crystal	symmetry	system	theory	remark	top zone-centre optical mode [cm-1]
Au3Ag4	Immm	under uniaxial strain of +3.6% in the [010] direction, other dimensions fixed	MACE-MPA-0 (machine-learned potential)	without LO-TO splitting	121